When a Zr_Al-Ti_Al pair in wurtzite aluminum nitride [P63mc] (charge -1, spin 1/2, about Cs symmetry) is calculated with r2SCAN on HSE06 geometries (remark: the ground state is unsure), the spin population summed over all Al atoms is 0.19 electrons, the spin population summed over all N atoms is 0.27 electrons, the spin population summed over all Ti atoms is 0.20 electrons and the spin population summed over all Zr atoms is 0.35 electrons.
When Cl on O's site next to Y on Al's site in α-Al2O3 [R-3c] (charge 0, spin 1/2, about C1 symmetry) is calculated with DD-PBE0 on HSE06 geometries (remark: this charge is never the stable one), the spin population summed over all Al atoms is 0.10 electrons, the spin population summed over all Cl atoms is 0.09 electrons, the spin population summed over all O atoms is 0.30 electrons and the spin population summed over all Y atoms is 0.51 electrons.